First-principles data

r2SCAN+rVV10 run on a free-standing (110) film of 6 cation layers cut from tetragonal (P42/nmc) ZrO2, indexed on a 3.6 × 3.6 × 5.2 Å cell, with 1 × (O replaced by 2 F) on each face per 26 Å² cell (remark: not checked against measurements; it may have no barrier to the lower form; only metastable) finished: surface stress along the cell's 5.08 Å edge (positive if tensile) = 0.63 N/m, surface stress perpendicular to the cell's 5.08 Å edge (positive if tensile) = 2.40 N/m, magnitude of the shear surface stress along the cell's 5.08 Å edge = 0.11 N/m